First-principles data

the gas-phase reaction Te(iBu)2 → TeH(iBu) + Me2C=CH2; CCSD(T)//PBE0-D3(BJ) (remark: not checked against measurements); molar enthalpy of reaction, Δ_rH_m, at 298 K: 81.4 kJ/mol
gas-phase abstraction reaction of TiI₄ with SiH₃ to give TiI₃ and SiH₃I; PBE0-D3(BJ)//ωB97X-D3(BJ) (remark: the same calculation in ωB97M-V missed its lab check on transition metals' reaction enthalpies); H(products) − H(reactants) at 298 K: -79.7 kJ/mol
gas-phase reaction Fe(iPr-amd)2 + H2O → Fe(OH)(iPr-amd) + HiPr-amd, iPr-amd: N,N'-diisopropylacetamidinato; r2SCAN-D4//PBE0-D3(BJ) (remark: not checked against measurements); molar enthalpy of reaction, Δ_rH_m, at 298 K: 41.0 kJ/mol
gas-phase reaction TiCp(NMe2)3 + H2O → Ti(NMe2)3(OH) + CpH; CCSD(T)//PBE0-D3(BJ) (remark: not checked against measurements); molar enthalpy of reaction, Δ_rH_m, at 298 K: 15.2 kJ/mol
gas-phase reaction Al(CH3)2Cp → Al(CH3) + cyclo[CH(CH3)CHCHCHCH]; rev-vdW-DF2//PBE0-D3(BJ) (remark: not checked against measurements); 298 K enthalpy of reaction: 210.8 kJ/mol
gas-phase reaction SiCl3(CH2CH2CH3) + Si(OCH3)(OSiH3)3 → Si(OSiH3)3(OSiCl2(CH2CH2CH3)) + CH3Cl, second reactant: a molecular model of a methoxy group; surface modeled: silica; ωB97M-V//ωB97X-D3(BJ) (remark: not checked against measurements); H(products) − H(reactants) at 298 K: -67.1 kJ/mol; Gibbs free energy of reaction at 100 °C and 1 bar: -46.9 kJ/mol; Gibbs free energy of reaction at 200 °C and 1 bar: -41.6 kJ/mol; Gibbs free energy of reaction at 300 °C and 1 bar: -36.4 kJ/mol; Gibbs free energy of reaction at 400 °C and 1 bar: -31.3 kJ/mol
gas-phase reaction MoF₆ + CH₃OH → Mo(CH₃O)F₅ + HF; CCSD(T)//ωB97X-D3(BJ) (remark: the same calculation in ωB97M-V missed its lab check on transition metals' reaction enthalpies); H(products) − H(reactants) at 298 K: -46.1 kJ/mol
gas-phase reaction HN(CH3)2 + Si(OH)3(Si(OH)3) → SiH(OH)3 + Si(OH)3(N(CH3)2), second reactant: a molecular model of an oxygen vacancy, which is an Si-Si bond; surface modeled: silica; PW6B95-D3(BJ)//ωB97X-D3(BJ) (remark: not checked against measurements); H(products) − H(reactants) at 298 K: -88.3 kJ/mol
gas-phase reaction SeH(iBu) → Se + isobutane; ωB97M(2)//PBE0-D3(BJ) (remark: not checked against measurements); molar enthalpy of reaction, Δ_rH_m, at 298 K: 156.6 kJ/mol
vapor-phase conversion of HfF₄ and Si₂H₆ into HfHF₃ and SiH₃SiH₂F by exchange of ligands; CCSD(T)//ωB97X-D3(BJ) (remark: not checked against measurements); H(products) − H(reactants) at 298 K: 98.9 kJ/mol
gas-phase abstraction Ir(EtCp)(cod) + H → Ir(cyclo[C(CH2CH2)CHCHCHCH])(cod) + H2, cod: 1,5-cyclooctadiene; r2SCAN-D4//ωB97X-D3(BJ) (remark: the same calculation in ωB97M-V missed its lab check on transition metals' reaction enthalpies); H(products) − H(reactants) at 298 K: -26.4 kJ/mol
the gas-phase reaction Y(OEt)3 + NH3 → Y(NH2)(OEt)2 + EtOH; r2SCAN-D4//PBE0-D3(BJ) (remark: not checked against measurements); molar enthalpy of reaction, Δ_rH_m, at 298 K: 81.1 kJ/mol
gas-phase reaction Fe(hfac)2 + H2O → Fe(OH)(hfac) + Hhfac, hfac: hexafluoroacetylacetonato; PBE0-D3(BJ) (remark: not checked against measurements); molar enthalpy of reaction, Δ_rH_m, at 298 K: 118.4 kJ/mol; entropy of reaction at 298 K and 1 bar: 65 J/(mol K)
the gas-phase oxidative addition Ir(MeCp) + SiH4 → IrH(MeCp)(SiH3); PW6B95-D3(BJ)//ωB97X-D3(BJ) (remark: the same calculation in ωB97M-V missed its lab check on transition metals' reaction enthalpies; strong spin-orbit coupling is left out); H(products) − H(reactants) at 298 K: -299.9 kJ/mol
homogeneous gas-phase ligand metathesis Al(CH₃)₂Cl + SiH₃N(CH₃)₂ → Al(N(CH₃)₂)(CH₃)₂ + SiH₃Cl; r2SCAN-D4//ωB97X-D3(BJ) (remark: not checked against measurements); H(products) − H(reactants) at 298 K: 32.4 kJ/mol
gas-phase abstraction reaction of TaF₅ with SiH₃ to give TaF₄ and SiH₃F; r2SCAN-D4//ωB97X-D3(BJ) (remark: the same calculation in ωB97M-V missed its lab check on transition metals' reaction enthalpies; strong spin-orbit coupling is left out); H(products) − H(reactants) at 298 K: -26.1 kJ/mol